First-principles data

Crystal & Symmetry & Theory & Elastic Debye temperature θD [K] \\
\hline
Au1 Ni1 Sb1 & F-43m, cubic & DFT (PBEsol) & 179.9 \\